Simulation summary

GGA-PBEsol gives Hg₂STe in #156 a volume of 30 Å³/atom.